Calculated properties

InAlO3 [R32] by GGA-PBE → lowest q = 0 optical phonon frequency ν_opt (minus sign if imaginary) 141.8 cm^-1
GaAlPSb [Pmm2] by GGA-PBEsol → lowest q = 0 optical phonon frequency ν_opt (minus sign if imaginary) 71.70 cm^-1
Hf2GeSiO8 [Cmm2] by GGA-PBEsol → lowest q = 0 optical phonon frequency ν_opt (minus sign if imaginary) 77.06 cm^-1, mean high-frequency relative permittivity 4.541, isotropically averaged refractive index n(λ → ∞) 2.131
MoWS4 [P-6m2], +1% biaxial strain in the (0001) plane by GFN1-xTB (tight binding) (remark: doubtful: it relaxed to a cell whose proportions differ from the given one's by over 8%) → lowest q = 0 optical phonon frequency ν_opt (minus sign if imaginary) 22.81 cm^-1
lithium aluminum disulfide [P3m1] by PET-MAD-S 1.6 (machine-learned potential) → lowest q = 0 optical phonon frequency ν_opt (minus sign if imaginary) 91.26 cm^-1
Hg2Nb2O7 pyrochlore, +0.5% biaxial strain in the (001) plane by MACE-MPA-0 (machine-learned potential) → lowest q = 0 optical phonon frequency ν_opt (minus sign if imaginary) -141.4 cm^-1
Eu2SnTiO6 [P4/mmm] by MACE-MPA-0 (machine-learned potential) → lowest q = 0 optical phonon frequency ν_opt (minus sign if imaginary) -43.94 cm^-1
Na2CaH2Cl2 [P4/mmm] by DFT-LDA → lowest q = 0 optical phonon frequency ν_opt (minus sign if imaginary) -399.5 cm^-1
ZnGeN2 [P3m1], on the lattice of ZnSiN2 by revPBE+D3(BJ) → lowest q = 0 optical phonon frequency ν_opt (minus sign if imaginary) 101.2 cm^-1
Al5Sb4Bi [R3m] by PET-OMat-S (machine-learned potential) → lowest q = 0 optical phonon frequency ν_opt (minus sign if imaginary) 31.75 cm^-1
La2FeAlO6 [R-3] by PET-OMat-S (machine-learned potential) → lowest q = 0 optical phonon frequency ν_opt (minus sign if imaginary) 40.08 cm^-1
2H-SnS2 [P-3m1], +1% biaxial strain in the (0001) plane by PET-OMAD-S+D3(BJ) (machine-learned potential) → lowest q = 0 optical phonon frequency ν_opt (minus sign if imaginary) 207.8 cm^-1
O3-NaScO2, +2.4% uniaxial strain along [0001] by PET-MAD-S 1.6+D3(BJ) (machine-learned potential) → lowest q = 0 optical phonon frequency ν_opt (minus sign if imaginary) 167.2 cm^-1
wurtzite SiGe, -1.2% uniaxial strain along [11-20] by PET-OMAD-S (machine-learned potential) → lowest q = 0 optical phonon frequency ν_opt (minus sign if imaginary) 67.57 cm^-1
silver antimony sulfide [Pmmm] by GGA-PBEsol → lowest q = 0 optical phonon frequency ν_opt (minus sign if imaginary) 38.33 cm^-1
CdZnS2 [P-4m2], on the lattice of CdZnSe2 by GGA-PBEsol → lowest q = 0 optical phonon frequency ν_opt (minus sign if imaginary) 72.49 cm^-1
L10 FeNi, +2% biaxial strain in the (001) plane by EAM (force field) → lowest q = 0 optical phonon frequency ν_opt (minus sign if imaginary) 398.1 cm^-1
Ir2PtPdSi4 [Pm] by SevenNet-l3i5 (machine-learned potential) → lowest q = 0 optical phonon frequency ν_opt (minus sign if imaginary) 33.62 cm^-1
Al3PAs2 [P3m1] by PET-OMat-S (machine-learned potential) → lowest q = 0 optical phonon frequency ν_opt (minus sign if imaginary) 48.06 cm^-1
KYHf2Se6 [Amm2] by MACE-MPA-0 (machine-learned potential) → lowest q = 0 optical phonon frequency ν_opt (minus sign if imaginary) -51.86 cm^-1
Sr3HfRuO7 [I4mm] by MACE-MPA-0 (machine-learned potential) → lowest q = 0 optical phonon frequency ν_opt (minus sign if imaginary) 51.85 cm^-1
WTe2, sheet, +1.6% biaxial strain in its plane by GGA-PBE → lowest q = 0 optical phonon frequency ν_opt (minus sign if imaginary) 117.8 cm^-1
Ca3Zn2O5 [R-3m] by rigid-ion Morse (force field) → lowest q = 0 optical phonon frequency ν_opt (minus sign if imaginary) 70.21 cm^-1
Sr2OF2 [Cmmm] by SevenNet-0+D3(BJ) (machine-learned potential) → lowest q = 0 optical phonon frequency ν_opt (minus sign if imaginary) -62.99 cm^-1
Mg3AsH3 [Pm-3m] by GGA-PBEsol → lowest q = 0 optical phonon frequency ν_opt (minus sign if imaginary) -284.2 cm^-1, mean high-frequency relative permittivity 6.218, isotropically averaged refractive index n(λ → ∞) 2.494, signed birefringence (nε − nω) 0.000
BaSr2Ti3O9 [P-3m1] by MACE-MPA-0 (machine-learned potential) → lowest q = 0 optical phonon frequency ν_opt (minus sign if imaginary) -161.5 cm^-1
Hf3Si3N8 [C2] by SevenNet-0 (machine-learned potential) → lowest q = 0 optical phonon frequency ν_opt (minus sign if imaginary) 86.45 cm^-1
ZrTiO4 [Cmmm], -0.75% uniaxial strain along [001] by GGA-PBE → lowest q = 0 optical phonon frequency ν_opt (minus sign if imaginary) -197.3 cm^-1
AuSbAsCl [R3m] by PET-MAD-S 1.6 (machine-learned potential) → lowest q = 0 optical phonon frequency ν_opt (minus sign if imaginary) 65.73 cm^-1
wurtzite aluminum arsenide [P63mc], on the lattice of GaAs by GGA-PBEsol → lowest q = 0 optical phonon frequency ν_opt (minus sign if imaginary) 67.28 cm^-1
YNbO4 [Cmmm] by GGA-PBEsol → lowest q = 0 optical phonon frequency ν_opt (minus sign if imaginary) -179.6 cm^-1
TiNbSi2 [Cmmm], -2.4% biaxial strain in the (001) plane by GGA-PBEsol → lowest q = 0 optical phonon frequency ν_opt (minus sign if imaginary) 54.37 cm^-1